Computed values

crystal; case; method; remark; result
bare (0001) face of ruthenium; "reaction Mo(PhEt)2 → C16H19Mo* + H* (by C-H scission; Mo(PhEt)2 = bis(ethylbenzene)molybdenum), 1.01 nm² supercell"; rev-vdW-DF2//r2SCAN+rVV10; "not checked against measurements; a structure isn't fully relaxed"; reaction energy before product desorption, relative to the separated reactants, with the surface annealed -3.22 eV
bare Mo(110); "reaction MoCl5 → MoCl4* + Cl* at a full inhibitor layer of trichloro(propyl)silane (bound by Si(nPr)Cl3 → SiC3H7* + 3 Cl*; 2.0 per nm²), less one molecule per cell,, 1.54 nm² cell"; rev-vdW-DF2//r2SCAN+rVV10; "not checked against measurements; the inhibitors move aside, over an unknown barrier; the reference layer relaxed to a lower form"; reaction energy from the separated reactants to the adsorbed products -5.30 eV